DFT results

Within HSE06 hybrid DFT, titanium in an interstitial position (Ti_{i}) in diamond cubic Si (charge +1, spin 3/2, about Td symmetry, nucleus: Si with 4 Si at 2.36 Å, 6.1 Å from the atom with the most spin, mean of 24 alike) (remark: the isotropic part lacks core polarization) is found to have a principal ²⁹Si hyperfine value (smallest in size) of -1.44 MHz, a principal ²⁹Si hyperfine value (middle in size) of -1.57 MHz and a principal ²⁹Si hyperfine value (largest in size) of -2.07 MHz.